amorphous InGaZnO$_{4}$ (a-InGaZnO$_{4}$), Zn atom (bonded to 4 O; 3.74 Å from the defect) at an O vacancy holding one H (charge +1; as H on metal; the missing O was bonded to 1 In, 1 Ga and 1 Zn; nearest metals Ga at 1.8 Å, Zn at 2.1 Å, In at 2.4 Å, Zn at 3.0 Å and Ga at 3.5 Å) by LAK on r²SCAN geometries (remark: such values missed their lab check; a learned potential made the glass; includes a lasting rearrangement of the glass) → electric quadrupole interaction constant C_Q(⁶⁷Zn) -16.4 MHz